Calculated properties

[TASK] Ca2In2Te5 (P-3m1, #164): computed band gap = 0.91 eV
[HSE06, on the structure from B3LYP] Ba2ZnN2 (I4/mmm): electronic permittivity in HSE06 = 5.56
[r²SCAN] Ba3In (Pnma), (001) surface: surface energy = 0.39 J/m2
[r2SCAN+rVV10] Sr7W4O19(401) surface (C2/m, #12): surface energy = 0.94 J/m2
[r²SCAN] CaMg2UN4 (I4/mmm): lattice thermal conductivity in its best direction at 300 K by the Boltzmann equation in r2SCAN = 8.48 W/(m K)
[r²SCAN] La4Cu3Sb8 (I-42m): width of the hyperbolic range of photon energy = 0.42 eV, chroma C* = 1, lightness L* = 71, redness a* = 0.00, yellowness b* = -1, least plasma energy over polarisations = 1.45 eV
[r²SCAN] Sc2RhGa (Fm-3m, #225): net magnetic moment = 0.00 μB/atom
[Boltzmann transport with scattering in proportion to the density of states (r2SCAN's bands fitted to HSE06's, with spin-orbit coupling)] vacancy-ordered double perovskite cesium hexachlorotitanate: Seebeck coefficient with 10²¹ electrons per cm³ at 600 K, with scattering in proportion to the density of states = -166 μV/K, Seebeck coefficient with 10²¹ holes per cm³ at 600 K, with scattering in proportion to the density of states = 177 μV/K